With DD-RSH-CAM, we obtain for a Li dopant on an In site (Li$_{\mathrm{In}}$) in monoclinic ordered In$_{0.125}$Al$_{0.875}$N in Cm, monoclinic (ordered phase of the alloy) a distance from the Li atom to its nearest neighbour, N (charge -1) of 1.93 Å, a displacement of the Li atom from the lattice site (charge -1) of 0.21 Å, a distance from the Li atom to its nearest neighbour, N (charge -2) of 1.99 Å and a displacement of the Li atom from the lattice site (charge -2) of 0.02 Å.